Calculations on a complex of a Ca atom occupying an Al lattice site and a Ge atom occupying an Al lattice site in alpha-Al₂O₃ (charge +2, spin 1, about C1 symmetry, nucleus: O with 4 Al at 1.87 to 2.19 Å and 1 O at 2.14 Å, with the most spin) with HSE06 yield an isotropic ¹⁷O hyperfine coupling a of -28.3 MHz, an axial ¹⁷O hyperfine coupling b (A∥ = a + 2b) of -43.2 MHz, a quadrupole coupling eQVzz/h of ¹⁷O of -9.08 MHz, a field-gradient asymmetry η of 0.36, a net spin on the atom (in its Voronoi cell) of 0.526 electrons and a net s spin on the atom (in its PAW sphere) of 0.011 electrons.
Calculations on Mn diffusion along the Σ27 (115)[1-10] symmetric tilt grain boundary in fcc Cu with RPBE (remark: the same calculation in r2SCAN missed its lab check; may depend on the cell's width) yield an activation energy in the easiest direction minus the bulk's of -0.29 eV and an activation energy in the easiest direction minus the bulk's, plus the segregation energy of -0.47 eV.
With r2SCAN+rVV10//rev-vdW-DF2, we obtain for AlH(CH₃)₂I* → Al(CH₃)₂I* + H* on η2-CuAl(001) (Al/Cu-terminated, axis convention b < c < a) (remark: the same calculation in rev-vdW-DF2 missed its lab check; the barrier may be too low, as DFT didn't follow the whole path) an activation barrier from the adsorbed reactant of 0.65 eV.
Calculations on the aqueous cleavage of the Zr-N bond of ZrF3-NH2 (a cluster model of the oxidised surface of a nitride of Zr) by HF2⁻ (3 further explicit waters, etchant at 1 mol/L, a path on which the metal first binds the new group) with ωB97M-V/C-PCM//B3LYP-D4 (remark: this method missed its lab check; includes the metal's uptake of water; the metal may hold too few waters) yield a Gibbs energy of the reactant complex relative to the separated reactants (25 °C) of -175.4 kJ/mol, a Gibbs energy of the first transition state relative to the separated reactants (Zr-F forms and H transfer, 25 °C) of -149.3 kJ/mol, a Gibbs energy of the first intermediate relative to the separated reactants (with the bond whole and a new group other than water on the metal, 25 °C) of -203.6 kJ/mol, a Gibbs energy of the second transition state relative to the separated reactants (Zr-F forms, 25 °C) of -176.1 kJ/mol, a Gibbs energy of the second intermediate relative to the separated reactants (with the bond whole and a new group other than water on the metal, 25 °C) of -240.8 kJ/mol and a Gibbs energy of the third transition state relative to the separated reactants (Zr-N breaks, 25 °C) of -203.5 kJ/mol.